Task: estimate the HSE06 on r2SCAN geometries result for an O atom (bonded to 1 In, 1 Ga and 1 Zn at 1.79 to 2.21 Å) in low-density a-InGaZnO4 (ρ = 4.75 g/cm³) (defect-free, melt-quenched sample 6) (remark: such values missed their lab check; a learned potential made the glass).
Answer: ¹⁷O QCC (C_Q) 4.79 MHz